Relaxed structures from a DFT study of the Ga vacancy at the P core of the 30° Shockley partial in GaP (F-43m)

They can include metastable forms and reference structures, such as a clean host or a free molecule. Learned potentials proposed many of the starting structures, and made any amorphous part.

The defect in the dipole's cell (Ga287P288, charge -1), relaxed in r2SCAN:
575
Lattice="20.6184 -18.908 0.9328 19.5518 18.908 -0.8187 0 0 15.4207" pbc="T T T"
P 12.019 9.057 -0.358
Ga 27.607 9.804 -0.265
P 16.496 5.873 -0.196
Ga 18.733 6.656 -0.155
Ga 25.424 6.658 -0.196
P 18.731 9.022 -0.162
P 25.397 9.013 -0.194
Ga 14.262 9.829 -0.235
Ga 20.961 9.809 -0.151
P 14.294 12.196 -0.203
P 23.205 5.878 -0.149
P 20.98 12.174 -0.113
Ga 16.537 12.973 -0.127
Ga 23.204 12.962 -0.134
P 23.248 15.326 -0.058
P 16.609 15.335 -0.041
Ga 18.854 16.135 -0.013
P 11.982 -0.54 0.116
Ga 25.819 -2.744 0.221
Ga 12.415 -2.869 0.315
P 30.429 -3.44 0.383
Ga 10.302 -6.133 0.481
Ga 30.411 -5.827 0.472
P 10.31 -3.841 0.534
P 8.052 -6.77 0.594
Ga 5.91 -2.784 0.714
Ga 32.701 -2.699 0.824
P 6.044 -0.404 0.803
Ga 3.855 0.425 0.904
P 39.67 -0.405 1.061
Ga 37.46 0.396 1.12
P 32.878 -0.354 1.23
P 4.093 2.775 1.151
Ga 6.365 3.542 1.217
P 6.399 5.907 1.311
Ga 33.167 3.598 1.444
P 33.201 5.946 1.482
Ga 8.655 6.668 1.477
Ga 10.898 9.867 1.545
P 10.956 2.676 1.607
P 30.953 2.882 1.61
P 13.144 5.885 1.636
Ga 28.751 6.716 1.616
P 28.736 9.059 1.642
Ga 13.172 3.513 1.71
P 26.548 5.893 1.724
Ga 15.381 6.668 1.722
P 15.382 9.036 1.706
Ga 24.289 9.796 1.744
P 17.665 2.736 1.806
P 24.388 2.743 1.83
Ga 19.902 3.512 1.829
Ga 26.601 3.532 1.773
P 19.858 5.874 1.78
Ga 22.085 6.656 1.778
P 22.067 9.016 1.774
Ga 17.617 9.816 1.763
P 17.644 12.181 1.802
P 24.287 12.152 1.78
Ga 19.877 12.969 1.824
P 9.213 -0.681 1.877
P 15.453 -0.409 1.911
P 28.885 -0.387 1.877
Ga 17.728 0.379 1.915
Ga 24.512 0.385 1.925
P 19.94 15.333 1.907
Ga 22.171 16.133 1.894
P 22.296 -0.406 1.953
P 18.024 -16.143 2.122
Ga 20.249 -15.345 2.089
P 20.217 -3.544 2.094
Ga 15.73 -2.757 2.11
Ga 22.441 -2.762 2.097
P 20.304 -12.984 2.164
Ga 15.864 -12.186 2.224
Ga 22.537 -12.198 2.171
P 15.865 -9.83 2.249
P 22.553 -9.834 2.197
Ga 24.79 -9.051 2.238
Ga 18.086 -9.046 2.202
P 18.06 -6.688 2.183
P 24.777 -6.687 2.211
Ga 20.282 -5.902 2.164
P 13.542 -3.581 2.244
P 26.969 -3.53 2.19
Ga 29.204 -2.705 2.233
Ga 11.271 0.375 2.154
Ga 30.943 0.623 2.24
Ga 13.598 -5.939 2.275
Ga 27.014 -5.891 2.28
P 29.282 -9.854 2.381
Ga 11.418 -9.105 2.39
P 11.401 -6.764 2.43
P 31.537 -6.658 2.435
Ga 9.198 -2.979 2.411
Ga 6.949 -5.986 2.538
Ga 33.792 -5.907 2.646
P 6.966 -3.639 2.606
P 33.849 -3.544 2.733
Ga 7.217 0.378 2.709
Ga 36.117 -2.776 2.827
P 2.797 -0.405 2.845
Ga 0.583 0.402 2.908
P 36.354 -0.417 3.029
Ga 34.156 0.362 3.127
P 7.504 2.708 3.144
P 34.255 2.752 3.328
P 9.772 5.842 3.446
Ga 32.097 6.707 3.434
Ga 9.786 3.45 3.465
Ga 29.882 3.688 3.549
P 29.854 6.01 3.545
Ga 12.01 6.665 3.543
P 12.015 9.048 3.5
Ga 14.258 9.828 3.623
Ga 27.627 9.818 3.59
P 14.331 2.74 3.68
P 27.718 2.755 3.694
Ga 16.563 3.526 3.731
P 16.514 5.887 3.667
P 23.213 5.882 3.704
Ga 18.746 6.666 3.704
Ga 25.433 6.671 3.657
P 18.735 9.029 3.694
P 25.409 9.028 3.66
Ga 20.963 9.813 3.706
P 14.284 12.198 3.654
P 20.981 12.176 3.743
Ga 16.528 12.972 3.732
Ga 23.205 12.963 3.724
P 18.926 -0.402 3.848
Ga 27.792 0.374 3.819
P 21.044 2.739 3.766
Ga 23.264 3.522 3.75
P 16.591 15.334 3.823
P 23.261 15.329 3.8
Ga 18.833 16.132 3.847
P 25.592 -0.402 3.89
Ga 14.466 0.389 3.916
Ga 21.151 0.381 3.853
P 21.353 -16.138 4.009
Ga 23.593 -15.343 4.019
P 16.874 -3.544 4.035
P 23.578 -3.546 4.047
Ga 19.086 -2.756 4.005
Ga 16.912 -15.351 4.066
P 16.966 -12.987 4.135
P 23.652 -12.98 4.1
Ga 19.188 -12.197 4.099
P 19.199 -9.835 4.125
Ga 21.427 -9.048 4.12
P 21.406 -6.687 4.1
Ga 16.941 -5.904 4.109
Ga 23.638 -5.905 4.122
Ga 25.808 -2.751 4.081
P 12.255 -0.43 4.123
Ga 25.896 -12.199 4.161
P 25.92 -9.829 4.179
Ga 14.757 -9.059 4.192
P 14.731 -6.706 4.185
P 28.172 -6.657 4.234
P 30.444 -3.437 4.233
Ga 12.439 -2.786 4.174
P 12.547 -9.862 4.285
Ga 28.164 -9.038 4.281
Ga 30.416 -5.825 4.325
Ga 10.27 -5.942 4.356
P 10.24 -3.565 4.405
P 8.061 -6.738 4.45
Ga 5.939 -2.8 4.574
Ga 32.739 -2.73 4.666
P 6.179 -0.431 4.685
Ga 31.01 0.62 4.724
Ga 3.949 0.399 4.772
P 39.615 -0.406 4.927
Ga 37.407 0.397 4.999
P 4.099 2.763 5.005
P 33.067 -0.41 5.075
Ga 6.359 3.534 5.067
P 6.399 5.904 5.159
Ga 33.188 3.601 5.281
P 33.21 5.948 5.342
Ga 8.65 6.668 5.339
P 30.988 2.865 5.427
Ga 10.896 9.869 5.401
P 10.936 2.677 5.502
P 13.143 5.879 5.502
Ga 28.748 6.727 5.496
P 28.74 9.07 5.508
Ga 13.185 3.505 5.583
Ga 26.592 3.539 5.609
P 19.876 5.887 5.637
P 26.546 5.9 5.58
Ga 15.384 6.668 5.582
Ga 22.099 6.666 5.633
P 15.381 9.035 5.562
P 22.075 9.025 5.629
Ga 17.618 9.815 5.619
Ga 24.296 9.803 5.599
P 24.293 12.159 5.639
P 29.056 -0.338 5.722
P 17.715 2.747 5.673
P 24.381 2.745 5.685
Ga 19.934 3.528 5.69
P 17.644 12.179 5.655
Ga 19.875 12.968 5.678
Ga 22.162 16.136 5.743
P 15.672 -0.409 5.803
P 22.267 -0.404 5.811
Ga 17.866 0.39 5.79
Ga 24.476 0.386 5.798
P 19.935 15.331 5.756
Ga 20.237 -15.343 5.946
P 20.214 -3.542 5.949
P 18.01 -16.142 5.98
P 20.298 -12.981 6.019
Ga 22.53 -12.189 6.026
P 18.059 -6.685 6.04
Ga 20.281 -5.901 6.02
P 26.988 -3.509 6.04
Ga 15.777 -2.765 5.968
Ga 22.436 -2.759 5.952
Ga 15.871 -12.185 6.08
P 15.87 -9.831 6.11
P 22.551 -9.826 6.051
Ga 18.088 -9.044 6.058
Ga 24.789 -9.041 6.094
P 24.782 -6.675 6.065
Ga 13.62 -5.933 6.12
Ga 27.021 -5.874 6.131
P 13.579 -3.578 6.069
Ga 29.231 -2.673 6.08
Ga 11.178 0.377 6.093
P 29.282 -9.855 6.233
Ga 11.421 -9.096 6.215
P 11.415 -6.753 6.227
P 31.534 -6.656 6.291
Ga 6.956 -5.977 6.402
Ga 9.168 -2.894 6.431
Ga 33.788 -5.904 6.512
P 6.959 -3.63 6.49
P 33.838 -3.54 6.612
Ga 36.104 -2.764 6.696
P 2.779 -0.4 6.671
Ga 0.578 0.405 6.735
Ga 7.101 0.413 6.723
P 36.294 -0.401 6.927
Ga 34.076 0.418 7.049
P 7.472 2.746 7.015
P 9.17 -0.597 7.095
P 34.245 2.782 7.195
P 9.765 5.857 7.304
Ga 32.088 6.719 7.288
Ga 9.776 3.466 7.367
Ga 29.888 3.586 7.384
P 29.87 5.944 7.392
Ga 12.007 6.674 7.404
P 12.015 9.056 7.353
Ga 27.622 9.827 7.447
P 14.365 2.745 7.533
P 27.699 2.773 7.54
P 16.527 5.899 7.523
Ga 25.434 6.67 7.516
P 25.41 9.027 7.517
Ga 14.261 9.829 7.479
P 14.293 12.196 7.508
Ga 27.862 0.42 7.613
P 21.057 2.743 7.632
Ga 16.585 3.54 7.583
Ga 23.273 3.529 7.612
P 23.215 5.888 7.563
Ga 18.756 6.675 7.559
P 18.74 9.036 7.55
Ga 20.967 9.816 7.561
P 20.977 12.177 7.6
Ga 16.537 12.974 7.586
Ga 23.199 12.962 7.579
P 25.642 -0.389 7.718
Ga 14.623 0.396 7.735
Ga 21.169 0.384 7.737
P 16.608 15.335 7.673
P 23.229 15.322 7.655
Ga 18.853 16.136 7.705
P 18.963 -0.398 7.75
P 21.35 -16.136 7.858
Ga 16.913 -15.347 7.93
Ga 23.589 -15.339 7.867
P 23.648 -12.977 7.948
P 16.886 -3.548 7.906
P 23.582 -3.537 7.9
Ga 19.095 -2.755 7.87
Ga 25.815 -2.741 7.929
P 12.473 -0.43 7.878
P 16.967 -12.984 7.995
Ga 19.19 -12.194 7.957
Ga 25.893 -12.201 8.012
P 19.202 -9.831 7.982
P 25.917 -9.829 8.03
Ga 14.75 -9.055 8.048
Ga 21.43 -9.044 7.978
P 14.727 -6.701 8.045
P 21.409 -6.682 7.956
Ga 16.941 -5.905 7.971
Ga 23.641 -5.898 7.977
Ga 12.505 -2.795 8.013
P 12.529 -9.835 8.142
Ga 28.159 -9.03 8.13
P 28.166 -6.653 8.085
P 30.428 -3.438 8.091
Ga 10.323 -6.056 8.191
Ga 30.41 -5.824 8.18
P 10.36 -3.743 8.217
P 8.076 -6.741 8.302
Ga 5.882 -2.781 8.431
Ga 32.702 -2.698 8.533
P 5.936 -0.406 8.577
Ga 3.79 0.43 8.655
P 39.672 -0.404 8.788
Ga 37.462 0.395 8.838
P 32.879 -0.353 8.939
P 4.072 2.782 8.863
Ga 6.345 3.553 8.936
P 6.389 5.92 9.018
Ga 33.168 3.597 9.154
P 33.203 5.945 9.194
Ga 8.64 6.698 9.188
P 10.976 2.697 9.341
P 30.954 2.882 9.32
P 13.155 5.9 9.35
Ga 28.755 6.727 9.327
Ga 10.895 9.877 9.254
P 9.262 -0.588 9.355
Ga 13.195 3.529 9.425
P 26.553 5.901 9.436
Ga 15.39 6.681 9.435
P 15.388 9.047 9.418
P 28.743 9.074 9.355
P 24.392 2.748 9.545
P 17.71 2.751 9.535
Ga 19.93 3.531 9.548
Ga 26.604 3.538 9.486
P 19.877 5.891 9.495
Ga 22.1 6.672 9.491
P 22.081 9.031 9.485
Ga 17.623 9.825 9.476
Ga 24.302 9.813 9.453
P 17.649 12.188 9.515
P 24.306 12.171 9.488
Ga 19.881 12.975 9.539
P 28.881 -0.386 9.586
Ga 24.515 0.389 9.641
P 19.946 15.337 9.625
Ga 22.179 16.138 9.616
P 15.659 -0.397 9.703
P 22.301 -0.401 9.676
Ga 17.85 0.394 9.674
P 18.022 -16.143 9.834
Ga 20.245 -15.344 9.802
P 20.22 -3.541 9.812
Ga 15.77 -2.751 9.828
Ga 22.443 -2.757 9.812
Ga 11.376 0.364 9.799
P 20.303 -12.982 9.876
Ga 15.866 -12.185 9.937
Ga 22.535 -12.195 9.884
P 22.551 -9.831 9.909
Ga 18.088 -9.044 9.915
Ga 24.788 -9.047 9.949
P 18.062 -6.686 9.899
P 24.775 -6.683 9.921
Ga 20.284 -5.899 9.878
P 13.578 -3.564 9.949
P 26.966 -3.527 9.899
Ga 29.202 -2.704 9.942
Ga 30.941 0.623 9.948
P 15.868 -9.829 9.964
Ga 13.616 -5.912 9.982
Ga 27.012 -5.888 9.989
P 29.276 -9.833 10.08
Ga 11.419 -9.072 10.098
P 11.41 -6.723 10.137
P 31.537 -6.651 10.142
Ga 9.212 -2.865 10.07
Ga 6.969 -5.955 10.243
P 6.998 -3.605 10.299
Ga 33.792 -5.904 10.357
P 33.849 -3.542 10.444
Ga 7.281 0.417 10.361
Ga 36.117 -2.775 10.541
P 2.791 -0.402 10.604
Ga 0.58 0.404 10.647
P 36.352 -0.416 10.745
Ga 34.155 0.362 10.839
P 7.536 2.745 10.828
P 34.256 2.752 11.04
P 9.766 5.892 11.125
Ga 32.097 6.715 11.141
Ga 9.836 3.509 11.233
Ga 12.005 6.689 11.248
P 12.018 9.068 11.205
Ga 29.883 3.691 11.259
P 29.856 6.013 11.254
Ga 14.26 9.838 11.334
Ga 27.635 9.841 11.301
P 14.324 2.74 11.383
P 27.72 2.757 11.405
Ga 16.543 3.527 11.433
P 16.518 5.893 11.376
P 23.22 5.891 11.417
Ga 18.748 6.673 11.413
Ga 25.439 6.682 11.37
P 18.743 9.037 11.405
P 25.418 9.042 11.371
Ga 20.972 9.823 11.416
P 14.288 12.206 11.365
Ga 16.531 12.976 11.444
Ga 23.226 12.98 11.433
Ga 27.792 0.374 11.531
P 21.053 2.744 11.487
Ga 23.27 3.529 11.467
P 20.998 12.188 11.454
P 16.594 15.338 11.537
P 23.305 15.348 11.51
P 18.961 -0.4 11.616
P 25.593 -0.402 11.606
Ga 14.382 0.362 11.553
Ga 21.173 0.385 11.596
Ga 18.836 16.134 11.562
P 21.35 -16.135 11.724
Ga 23.589 -15.34 11.733
Ga 19.09 -2.757 11.73
Ga 16.912 -15.35 11.779
P 16.966 -12.986 11.848
P 23.652 -12.977 11.814
Ga 19.189 -12.195 11.812
P 19.2 -9.833 11.839
Ga 21.428 -9.047 11.834
P 21.407 -6.687 11.814
Ga 16.943 -5.9 11.827
Ga 23.639 -5.905 11.836
P 16.879 -3.545 11.767
P 23.578 -3.546 11.762
Ga 25.809 -2.752 11.795
Ga 12.465 -2.635 11.831
Ga 25.897 -12.194 11.875
P 25.919 -9.825 11.89
Ga 14.757 -9.048 11.903
P 14.73 -6.695 11.899
P 28.171 -6.653 11.943
P 30.442 -3.435 11.942
P 12.193 -0.323 11.881
P 12.547 -9.853 11.988
Ga 28.164 -9.032 11.992
Ga 30.415 -5.823 12.035
Ga 10.273 -5.869 12.053
P 10.266 -3.479 12.08
P 8.077 -6.71 12.156
Ga 5.996 -2.769 12.28
Ga 32.737 -2.729 12.377
P 6.329 -0.407 12.4
Ga 31.009 0.62 12.431
Ga 4.036 0.401 12.496
P 39.607 -0.405 12.652
Ga 37.402 0.399 12.717
P 4.118 2.767 12.709
Ga 6.379 3.534 12.75
P 33.065 -0.409 12.785
P 6.411 5.906 12.866
Ga 33.188 3.603 12.99
P 33.209 5.95 13.049
Ga 8.664 6.679 13.039
P 10.879 2.527 13.1
P 30.989 2.865 13.136
Ga 10.898 9.874 13.11
Ga 13.024 3.485 13.214
P 13.13 5.875 13.192
Ga 28.748 6.728 13.205
P 28.738 9.071 13.215
Ga 26.594 3.539 13.321
P 19.87 5.884 13.347
P 26.547 5.9 13.29
Ga 15.363 6.663 13.28
Ga 22.096 6.669 13.343
P 15.381 9.034 13.269
P 22.081 9.032 13.339
Ga 17.617 9.815 13.328
Ga 24.304 9.818 13.309
P 24.317 12.182 13.349
P 29.058 -0.339 13.433
P 17.687 2.742 13.379
P 24.383 2.744 13.4
Ga 19.915 3.522 13.4
P 17.65 12.18 13.365
Ga 19.882 12.97 13.387
Ga 22.184 16.137 13.447
P 15.575 -0.415 13.492
P 22.276 -0.407 13.544
Ga 17.794 0.386 13.514
Ga 24.483 0.385 13.52
P 19.951 15.334 13.465
P 18.01 -16.14 13.693
Ga 20.238 -15.342 13.66
P 20.3 -12.98 13.732
Ga 22.532 -12.19 13.74
Ga 20.281 -5.903 13.736
P 20.215 -3.545 13.67
Ga 15.733 -2.765 13.684
Ga 22.437 -2.762 13.67
Ga 15.87 -12.182 13.79
P 15.868 -9.827 13.821
P 22.554 -9.827 13.764
Ga 18.087 -9.043 13.772
Ga 24.792 -9.043 13.807
P 18.058 -6.685 13.757
P 24.784 -6.677 13.778
Ga 13.603 -5.905 13.824
Ga 27.024 -5.878 13.845
P 13.529 -3.552 13.765
P 26.991 -3.512 13.753
Ga 29.232 -2.674 13.792
P 29.283 -9.846 13.944
Ga 11.417 -9.088 13.914
P 11.404 -6.744 13.92
P 31.535 -6.652 14.001
Ga 6.986 -5.94 14.11
Ga 33.788 -5.902 14.222
P 7.028 -3.575 14.203
Ga 9.265 -2.835 14.157
P 33.837 -3.538 14.322
Ga 36.101 -2.763 14.406
P 2.812 -0.399 14.367
Ga 0.599 0.407 14.441
Ga 7.333 0.464 14.428
P 36.284 -0.4 14.638
P 7.516 2.785 14.709
Ga 34.07 0.42 14.76
P 34.243 2.784 14.905
Ga 9.839 3.463 14.916
P 9.777 5.858 15.009
Ga 32.087 6.718 14.994
P 9.585 -0.579 15.076
Ga 29.889 3.584 15.093
P 29.87 5.942 15.1
Ga 12.008 6.675 15.093
P 14.254 2.746 15.189
Ga 14.323 0.4 15.298
Ga 27.868 0.419 15.325
P 21.041 2.736 15.339
P 27.701 2.771 15.25
Ga 16.514 3.504 15.273
Ga 23.261 3.521 15.321
P 25.651 -0.392 15.432
P 18.915 -0.406 15.457
Ga 21.138 0.379 15.451
P 21.363 -16.136 15.567
Ga 16.912 -15.346 15.64
Ga 23.606 -15.343 15.574
P 16.861 -3.547 15.616
P 23.588 -3.542 15.613
Ga 19.075 -2.761 15.58
P 16.966 -12.983 15.704
P 23.657 -12.981 15.66
Ga 19.189 -12.195 15.668
Ga 25.905 -12.208 15.719
P 19.203 -9.833 15.693
P 25.922 -9.835 15.744
Ga 21.431 -9.047 15.689
P 14.712 -6.693 15.749
P 21.412 -6.686 15.667
Ga 16.929 -5.904 15.683
Ga 23.644 -5.902 15.689
P 12.524 -9.836 15.843
Ga 14.743 -9.05 15.756
Ga 28.165 -9.039 15.847
P 28.169 -6.659 15.801
